{"compound": "surface reaction CF₃CHO_ads → CF₃CO_ads + H_ads on single-crystal Ru(0001)", "method": "harmonic transition-state theory on optB88-vdW//rev-vdW-DF2", "remark": "the same calculation in rev-vdW-DF2 missed its lab check on barriers", "log10 of the forward rate coefficient in s⁻¹ at 200 °C": 11.3, "log10 of the forward rate coefficient in s⁻¹ at 300 °C": 11.7, "log10 of the forward rate coefficient in s⁻¹ at 400 °C": 12.0, "300 °C reverse rate constant per site at unit coverages, log10(k/s⁻¹)": 7.7, "log10 of the reactive sticking coefficient at 300 °C": 0.0}